Simulation summary

At the r2SCAN level, Nb2Ti2CN (Pm) (on the lattice of Hf2Ti2CN) shows an electron-phonon coupling constant λ of 0.524 and an electron mean free path λ (300 K) of 3.159 nm.

At the PBEsol+SOC level, CrTiSe₂ (P-31m, No. 162) (remark: doubtful) shows a D(E) averaged from about 0.4 eV below to about 0.4 eV above EF of 0.727 states/eV per atom, a largest local magnetic moment (spin contribution) of 3.047 μB and a magnitude of the largest atomic orbital magnetic moment of 0.019 μB.

According to PBEsol, SnNi₄Y (Cmmm, No. 65) has a D(E) averaged from about 0.2 eV below to about 0.2 eV above EF of 0.769 states/eV per atom, a GH of 68.29 GPa, a Young's modulus (Voigt–Reuss–Hill average) of 178.0 GPa, an isotropic Poisson ratio (VRH) of 0.303, a longitudinal sound speed in the polycrystalline material of 5.400 km s⁻¹ and a transverse acoustic velocity vT in polycrystalline form of 2.869 km s⁻¹.

At the HSE03 level, In₃Rh₂ (P-3m1, No. 164) (at 4 GPa) shows a calculated Eg of 0.00 eV.

According to HSE06, FeV₂NbTi₂ (C2/m, No. 12) (-3% biaxial strain in the (100) plane) has a cell volume per atom of 14.4 Å³/atom.

According to PET-OMAD-S (machine-learned potential), ZnMgSSe (Cc, No. 9) has a ΔHf of -1.02 eV/atom.

According to PBEsol, GeSi₂ (I-4m2, No. 119) (+2.4% uniaxial strain along [001]) has an energy relative to the unstrained structure of 4.238 meV/atom and a uniaxial tensile stress (negative in compression) of 2.774 GPa.

According to r2SCAN, ZrTaW8 (P-1) has a lowest q = 0 optical phonon frequency ν_opt (minus sign if imaginary) of 130.5 cm-1.

At the PET-OMat-S (machine-learned potential) level, La2AuAg3 (Pmm2) (at 3 GPa) shows a lowest q = 0 optical phonon frequency ν_opt (minus sign if imaginary) of 54.81 cm-1.

According to r2SCAN, Cd₆MgSe₅Te₂ (R3m, No. 160) has a reciprocal of the direction-averaged inverse hole effective mass of 0.338 m₀.

At the r2SCAN level, Ga₂Au₂YSr (P-3m1, No. 164) shows a ΔHf of -0.83 eV/atom.

At the PBEsol level, CdAu₂SiTe₄ (I-42m, No. 121) shows a lowest q = 0 optical phonon frequency ν_opt (minus sign if imaginary) of 16.79 cm-1.

According to HSE06+BSE, Al₂GaP₃ (P3m1, No. 156) has a refractive index at λ = 589 nm from the Bethe–Salpeter equation of 3.260.

At the PBEsol level, Zn₄MgTe₄S (I-4, No. 82) shows an elastic stiffness coefficient c13 of 41.52 GPa, an elastic stiffness coefficient c33 of 70.56 GPa, an elastic stiffness coefficient c44 of 29.20 GPa, an isotropic Poisson ratio (VRH) of 0.312, a longitudinal sound speed in the polycrystalline material of 3.954 km s⁻¹ and a transverse acoustic velocity vT in polycrystalline form of 2.066 km s⁻¹.

According to HSE06, Zn₂Cu₄Si₂Se₅S₃ (P1, No. 1) (+2.25% shear strain between [001] and [100]) has a calculated Eg (direct) of 2.090 eV.

At the TPSSh level, Y2Se3 (R-3m) (on the lattice of Sc2Se3) shows a calculated Eg (direct) of 2.316 eV.